DFT results

| Formula | Symmetry | Case | Method | Remark | Result |
|---|---|---|---|---|---|
| CuCoO3 | R-3, no. 148 | Fe-on-Co substitution, 1/8 substitution | r2SCAN meta-GGA | doubtful | D(E) averaged from about 0.4 eV below to about 0.4 eV above E_F 0.371 states/eV per atom; spin polarization ratio near the Fermi energy -66.03 %; max. atomic spin moment m_s 1.925 μB |
| Sb6S4Te5 | Cm, no. 8 | two-dimensional structure, 2L | mBEEF | doubtful | EA 4.52 eV |
| Ni2NbSi2 (100) | I4/mmm, no. 139 | 7.2 Å thick film | PET-OMat-S (machine-learned potential) | - | surface energy 2.24 J/m^2 |
| C40 TaSi2 | - | Li-on-Si substitution, x_Li = 5.56% | r2SCAN meta-GGA | - | a 4.778 angstrom; c-axis lattice parameter 6.588 angstrom; average distance from the impurity site to the 14 nearest atoms 2.830 angstrom; relative change in mean atomic volume 0.413 % |
| PbRa2TeO6 | Fm-3m, no. 225 | Al-on-Pb substitution, 1/4 substitution | DFT (PBEsol) | doubtful | substitutional energy -1.48 eV |
| SnPdAg2 | P-6m2, no. 187 | - | DFT-LDA | - | D(E) averaged from about 0.4 eV below to about 0.4 eV above E_F 0.496 states/eV per atom |
| La6BiO12 | R-3 | F substituting for O (next to 1 Bi), 1 in 24 | r2SCAN meta-GGA | - | D(E) averaged from about 0.4 eV below to about 0.4 eV above E_F 0.713 states/eV per atom |
| Ti2ZrHfN4 | R-3m, no. 166 | O-on-N substitution (next to 3 Hf and 3 Ti), x_O = 25% | r2SCAN meta-GGA | - | D(E) averaged from about 0.4 eV below to about 0.4 eV above E_F 0.400 states/eV per atom |
| RhAsTe | P213 | - | r²SCAN+D3(BJ)+SOC | - | volume 19.6 A^3/atom |
| ZrTl2Se3 | P2_1/m, no. 11 | neutral Se vacancy (3-fold site), 24 atoms per supercell, pure elements as reference | PET-OMat-S (machine-learned potential) | - | E_form 3.00 eV |
| β-CuCNS | R3m, no. 160 | Re-on-Cu substitution, 1/8 substitution | HSE06 hybrid DFT | - | a 3.818 angstrom; c-axis lattice parameter 16.64 angstrom; average distance from the dopant site to its nearest neighbor 2.005 angstrom; relative change in mean atomic volume -2.297 % |
| Rh3Mn2Ge | - | (010)-cut slab, approximately 13 Å thick, indexed in the unit cell of the ordered structure | DFT (PBEsol) | - | work function 4.72 eV |
| SrBaSi (100) | Pnma, no. 62 | 16.8 Å thick film | HSE06 hybrid DFT | - | surface energy 0.51 J/m^2 |
| NiCu6 | C2/m | (001) surface, 15.0 Å film | MEAM (force field) | - | surface energy 1.44 J/m^2 |
| Nb6PdGa | Pm-3 | neutral C interstitial, 32-atom cell | DFT (PBEsol) | - | D(E) averaged from about 0.4 eV below to about 0.4 eV above E_F 1.035 states/eV per atom |
| ZnIr3Ru2 (110) | P4/mmm, no. 123 | 5.7 Å thick film | HSE06 hybrid DFT | - | D(E) averaged from about 0.2 eV below to about 0.2 eV above E_F 0.832 states/eV per atom |
| AuScBaSe3 (010) | P2_1/m, no. 11 | 4.1 Å thick film | DFT (PBEsol) | - | surface energy 0.43 J/m^2 |
| Zr2RhPt3Si4 | P-4m2 | Sc substituting for Zr, 1 in 8 | r²SCAN+SOC | - | D(E) averaged from about 0.4 eV below to about 0.4 eV above E_F 0.242 states/eV per atom |
| Zn3Sr2O5 | - | (010)-cut slab, film thickness ~8 Å, plane indexed on the ordered lattice, Cd replacing the outermost Zn atoms | DFT (PBEsol) | - | EA 3.17 eV |
| AlMoW2 | Ama2, no. 40 | Nb-on-Mo substitution, 1/8 substitution | BEEF-vdW | doubtful: it includes the strain energy of another functional's geometry | substitutional energy -0.08 eV |
| InRhF6 | C2/m | - | SCAN | doubtful | hole eff. mass (directional harmonic avg.) 7.849 mₑ |
| SrCa5Ag6 | P2/m | neutral Sr-on-Ca antisite (site 3 of 3), 24-atom cell | DFT (PBEsol) | - | D(E) averaged from about 0.4 eV below to about 0.4 eV above E_F 0.674 states/eV per atom |
| antiperovskite InNi3N | - | Zn-on-In substitution, 1/8 substitution | optB88-vdW | doubtful: it includes the strain energy of another functional's geometry | substitutional energy -0.26 eV |
| Al5Ag4 (100) | I4/mmm, no. 139 | 17.1 Å thick film | HSE06 hybrid DFT | - | work function 4.21 eV |
| GaAu2Sb (110) | I-42d, no. 122 | 11.2 Å thick film | HSE06 hybrid DFT | - | D(E) averaged from about 0.2 eV below to about 0.2 eV above E_F 0.326 states/eV per atom |
| Ga2CuNi3Zr2 (11-20) | P3m1, no. 156 | 10.2 Å thick film | r²SCAN+rVV10 | doubtful: it includes the strain energy of another functional's geometry | surface energy 2.32 J/m^2 |
| Zn2RuTi3 | P4/mmm, no. 123 | - | r2SCAN meta-GGA | - | formation enthalpy -0.43 eV atom⁻¹ |
| Ir3TiLa2Si4 | P-4m2, no. 115 | neutral H in an interstitial position, 30-atom supercell | HSE06 hybrid DFT | - | D(E) averaged from about 0.4 eV below to about 0.4 eV above E_F 0.488 states/eV per atom |
| AuCo2Zr3 | P4/mmm, no. 123 | - | r2SCAN meta-GGA | - | net magnetization 0.41 μ_B/atom |
| PtHfSr (100) | P4/nmm, no. 129 | 7.0 Å thick film | r2SCAN meta-GGA | - | work function 3.06 eV |
| PdIr2Y3 | Cmmm, no. 65 | - | HSE06 hybrid DFT | - | formation enthalpy -0.98 eV atom⁻¹ |
| Al2InSc2N5 | Imm2, no. 44 | - | HSE06 hybrid DFT | - | a 3.057 angstrom; b lattice parameter 4.419 angstrom; c-axis lattice parameter 15.34 angstrom |